the reaction Ru(acac)2(CO)2* → Ru(acac)(CO)2* + acac* on Ru(10-15) precovered with 5.9 O per nm² (1.69 nm² cell, acac: acetylacetonate) was studied in r2SCAN+rVV10//rev-vdW-DF2 (remark: the same calculation in rev-vdW-DF2 missed its lab check on clean surfaces' barriers; the layer rearranges into a higher form than its reference, and a lower one may exist; the search may have missed a lower arrangement of the layer; the clean surface was searched harder than the layer; DFT didn't follow the whole path; the clean surface's value is doubtful; it binds differently on the clean surface), where its energy of the transition state less that on the clean surface, both relative to the gas equals 2.92 eV.